Calculated properties

## Rb4GaVF12 (P-3m1, No. 164)
HSE06 hybrid DFT results
calculated E_g (direct): 2.838 eV

## In2GaAlSb4 (Pmm2, No. 25)
PBEsol+D3 results
ΔH_f: -0.08 eV per atom

## sodium niobate (NaNbO3) (R3c, No. 161)
r2SCAN meta-GGA results
remark: doubtful
hole effective mass (harmonic mean over directions): 3.363 m₀

## SrAg2O2 (I4_1/amd, No. 141)
r2SCAN meta-GGA results
minimum optical phonon frequency ω_min at the Γ point (imaginary modes negative): 33.18 1/cm

## ordered InP0.5As0.5 (P-4m2, No. 115), +2% equibiaxial strain in (100), other strain components zero
GFN1-xTB (tight binding) results
minimum optical phonon frequency ω_min at the Γ point (imaginary modes negative): 45.64 1/cm

## AuBNI (P3m1)
AM05 results
density of states N(E) averaged over approximately E_F ± 0.2 eV: 0.240 states/eV per atom
average v_F: 2.286 10⁵ m/s

## CuBiSbCl (P3m1, No. 156)
DFT-LDA results
remark: doubtful
hole effective mass (harmonic mean over directions): 0.192 m₀

## Cu2MnHfS4 (I-42m, No. 121)
DFT (PBEsol) results
remark: not the ground state
net magnetization: 0.62 μ_B/atom

## ordered Mg0.5Cd0.5Te (P3m1, No. 156), external pressure of 2 GPa
DFT (PBEsol) results
static ε_r: 9.0

## SnSi5 (I-4m2, No. 119)
DFT-LDA results
calculated E_g (direct): 0.216 eV

## Ti2Au3In3 (Amm2, No. 38)
DFT (PBEsol) results
ρ: 11.73 g/cm3
mean nearest-neighbour distance: 2.841 Å
cell parameter a: 4.720 Å
b lattice parameter: 6.108 Å
cell length c: 10.12 Å
mean bond length between the Ti site and its 12 nearest neighbours: 2.947 Å

## ilmenite sodium antimonate (R-3, No. 148)
DFT (PBEsol) results
elastic stiffness constant C33: 88.44 GPa
elastic stiffness constant C44: 21.12 GPa
Voigt-Reuss-Hill Poisson ratio ν_VRH: 0.294
polycrystalline longitudinal sound velocity: 5.135 km s⁻¹
polycrystalline transverse sound velocity: 2.774 km s⁻¹
Debye characteristic temperature from elastic data: 390.4 K